At the r2SCAN level, YCu$_3$Al$_2$ in Cmmm, orthorhombic (remark: metallic, and in good metals electrons carry most of the heat) shows an electronic thermal conductivity LσT at 300 K (Wiedemann–Franz) of 67 W m⁻¹ K⁻¹, a bulk/shear modulus ratio of 1.63, a longitudinal sound velocity of 5.94 km/s, a shear-wave speed c$_s$ of 3.45 km/s, a Debye-averaged speed of sound of 3.83 km/s, a Debye temp. of 455 K and a lower limit of lattice thermal conductivity of 1.1 W m⁻¹ K⁻¹.
According to r2SCAN, Sc$_2$SnAs in Cmcm, orthorhombic has a ρλ along the worst axis of 45.5 ×10⁻¹⁶ Ω m².